Simulation summary

| Crystal | System | Theory | Remark | Result |
|---|---|---|---|---|
| non-crystalline SiO$_2$ carrying 4.1 Si-CH$_3$ terminations per nm² of surface | surface Si atom (bonded to 3 O, and to F of the adsorbate; 1.6 Å below the adsorbate-free surface's top heavy atom) beside reacted NF3 (split into CH3F2N (with CH3 from the slab, with no bond to the surface) and F (on Si)), adsorbed at a surface density of 0.69 × 10¹⁴ per cm² | PBEsol ΔSCF on r2SCAN+rVV10 geometries | its lab check passed, but had no case like this; one small patch, and a learned potential made the glass; other products may be lower | binding energy E$_b$ of the silicon 2p3/2 level with respect to the vacuum level of the surface without adsorbates (calibrated to one measured line) 108.27 eV; Si 2p3/2 BE shift from the substrate signal 0.44 eV |
| bare CoSi2(111), ending in a Si-Co-Si trilayer | surface Si atom (bonded to 3 Co and Si, and to N of the adsorbate; level with the adsorbate-free surface's top heavy atom; one of 2 alike) beside intact adsorbed SiMe2(NMe2)2, coverage 0.91 per nm² | RPBE ΔSCF on r2SCAN+rVV10 geometries | its lab check passed, but had no case like this | Si 2p3/2 core-level binding energy (CLBE, Fermi-level reference, aligned to one measured peak) 99.44 eV; Si 2p3/2 BE shift from the substrate signal -0.06 eV |
| clean Si(100)-p(2×2) with buckled dimers | Si atom (bonded to 4 I) of intact adsorbed SiI4, adsorbed at a surface density of 0.85 × 10¹⁴ per cm² | PBEsol ΔSCF on r2SCAN+rVV10 geometries | its lab check passed, but had no case like this; at best metastable, as a reacted form is lower; less sure, as electrons probably drifted into a level that the hole pulls down | binding energy E$_b$ of the silicon 2p3/2 level with respect to the vacuum level of the surface without adsorbates (calibrated to one measured line) 106.74 eV; Si 2p3/2 BE shift from the substrate signal 2.40 eV |
| pristine (001) facet of C54-type TiSi$_2$ | surface Si atom (bonded to 2 Si and 4 Ti, and to B of the adsorbate; level with the adsorbate-free surface's top heavy atom) beside intact adsorbed BF3, adsorbed at a surface density of 0.64 × 10¹⁴ per cm² | PBEsol ΔSCF on r2SCAN+rVV10 geometries | its lab check passed, but had no case like this; the thin slab distorts; the surface is metastable, as it has a lower form | Si 2p3/2 core-level binding energy (CLBE, Fermi-level reference, aligned to one measured peak) 99.01 eV; Si 2p3/2 BE shift from the substrate signal -0.15 eV |